## α-As2Te3 in C2/m, Hf on As's site, on the 4i site with 6 Te neighbours at a mean 2.87 Å
r2SCAN+rVV10 results
distance from the Hf atom to its nearest neighbour, Te (charge +1): 2.85 Å
displacement of the Hf atom from the lattice site (charge +1): 0.16 Å